We ran DFT-LDA on tetragonal MgTl₂CdF₆ (space group P4/mmm, #123) (remark: doubtful) and found that its hole mass (harmonic mean over directions) is 0.896 m_e. We ran PBEsol+U+D4 on monoclinic Ag₂PuCl₆ (space group C2/m, #12) and found that its hole mass (harmonic mean over directions) is 1.578 m_e and its largest spin moment on one atom is 4.087 μB. When orthorhombic PbSnS₂ (space group Amm2, #38) (-0.5% biaxial strain in the (001) plane) is calculated with DFT-LDA (remark: doubtful: the gap is so narrow that the bands may be inverted), the hole mass (harmonic mean over directions) is 0.152 m_e. We ran DFT-LDA on triclinic Ti₂PdS₆ (space group P-1, #2) (remark: doubtful: the gap is so narrow that the bands may be inverted) and found that its hole mass (harmonic mean over directions) is 0.941 m_e. We ran PBEsol+D3(BJ) on trigonal La₂STeH₂ (space group P-3m1, #164) (remark: doubtful) and found that its hole mass (harmonic mean over directions) is 0.610 m_e. We ran r2SCAN meta-GGA on Pb2SiO4 (space group Pnma) and found that its hole mass (harmonic mean over directions) is 1.585 m_e. We ran BLYP on orthorhombic KCuS (space group Cmcm, #63) and found that its hole mass (harmonic mean over directions) is 0.305 m_e. We ran BEEF-vdW on trigonal MgPbSnTe₃ (space group P3m1, #156) (remark: doubtful: the gap is so narrow that the bands may be inverted) and found that its hole mass (harmonic mean over directions) is 0.183 m_e. When trigonal Ga₃Al₃P₄As₂ (space group P3m1, #156) is calculated with HLE17, the hole mass (harmonic mean over directions) is 0.308 m_e. When cubic Fr₂KScCl₆ (space group Fm-3m, #225) is calculated with DFT (PBEsol) (remark: doubtful), the hole mass (harmonic mean over directions) is 2.329 m_e. We ran r²SCAN+D3(BJ) on C8H4N2 (space group P21/c) (at 1.5 GPa) and found that its hole mass (harmonic mean over directions) is 1.421 m_e. When monoclinic Na₄MgSi₂Se₆ (space group C2, #5) (-1% uniaxial strain along [100]) is calculated with MS1 (remark: doubtful), the hole mass (harmonic mean over directions) is 1.487 m_e. We ran MS2 on Li2CdSiSe3Te (space group Cm) and found that its hole mass (harmonic mean over directions) is 1.041 m_e. We ran DFT (PBEsol) on antipolar orthorhombic zirconia (+0.8% biaxial strain in the (001) plane) and found that its hole mass (harmonic mean over directions) is 1.819 m_e, its energy relative to the unstrained cell is 1.535 meV/atom and its mean in-plane stress, positive in tension is 3.013 GPa. We ran DFT-LDA on Cu6SnMoS8 (space group F-43m) and found that its hole mass (harmonic mean over directions) is 0.489 m_e. We ran r²SCAN+D3(BJ) on rhombohedral CS₁₄ (space group R-3m, #166) and found that its hole mass (harmonic mean over directions) is 2.557 m_e. When trigonal HfZr₂Se₆ (space group P-31c, #163) (-1% biaxial strain in the (0001) plane) is calculated with r²SCAN+D3(BJ), the hole mass (harmonic mean over directions) is 0.266 m_e, the energy relative to the unstrained cell is 2.382 meV/atom and the mean in-plane stress, positive in tension is -1.472 GPa. When GaVO4 (space group I41/amd) is calculated with MS-PBEl, the hole mass (harmonic mean over directions) is 1.945 m_e and the median energy of the optical transitions is 6.207 eV. We ran N12 on triclinic C₄H₄TlI₃N₂ (space group P-1, #2) (at 2 GPa) (remark: doubtful) and found that its hole mass (harmonic mean over directions) is 4.099 m_e. When MgZn6Se5Te2 (space group R3m) (+0.8% biaxial strain in the (0001) plane) is calculated with DFT (PBEsol) (remark: doubtful: the gap is so narrow that the bands may be inverted), the hole mass (harmonic mean over directions) is 0.285 m_e. When orthorhombic BiMoN₃ (space group Ama2, #40) (-2% uniaxial strain along [100]) is calculated with SCAN, the hole mass (harmonic mean over directions) is 0.440 m_e. We ran r²SCAN+rVV10 on monoclinic Sn₈TeS₇ (space group Cm, #8) and found that its hole mass (harmonic mean over directions) is 0.549 m_e. When chalcopyrite CdSiAs2 (space group I-42d) (-1.5% biaxial strain in the (100) plane) is calculated with DFT (PBEsol), the hole mass (harmonic mean over directions) is 0.112 m_e, the energy relative to the unstrained cell is 3.361 meV/atom and the mean in-plane stress, positive in tension is -1.459 GPa. When tetragonal Rb₂SI₄ (space group I4/mmm, #139) (on the lattice of Rb2SBr4) is calculated with rSCAN, the hole mass (harmonic mean over directions) is 0.558 m_e.